Crystal  Symmetry  Method  Result
Pb2CuNpO6  C2/m  r2SCAN shifted to the HSE06 gap  photon energy at which the direct absorption coefficient reaches 1 μm⁻¹ 3.25 eV; calculated absorption edge offset above Eg 0.37 eV; photon energy at which the direct absorption coefficient reaches 10 μm⁻¹ 3.76 eV; absorption coefficient at 589 nm from direct transitions 0.00 per μm; maximum theoretical PV efficiency for a 0.5-micrometer-thick absorber (direct absorption only) 2.2 %
Ta3V8W  P3m1  r2SCAN  CIE 1976 lightness 83; a* (CIELAB colour) -1; b* (CIELAB color) 0.00; C* value in CIELAB color space 1
monoclinic C5H7ClNO4PZn  P21/c  r2SCAN+rVV10  elastic stiffness constant C46 -1.4 GPa
triclinic (N2H5)2(C2N8)  P-1  r2SCAN+rVV10  E_hull 240 meV per atom; cohesive energy Ec 4.00 eV per atom; crystallographic density Dx 1.61 g/cm³